Computed values

Crystal & Symmetry & System & Functional & Remark & Result & measured \\
\hline
zinc blende ZnSe & - & - & revPBE & - & calculated minimum direct band gap 1.432 eV & band gap = 2.7 eV (p-type) \\
MgZn$_2$O$_3$ & I4/mmm & under uniaxial strain of -0.75% in the [001] direction & DFT (LDA) & doubtful & m$_h$* (harmonic average over directions) 0.816 m_e & - \\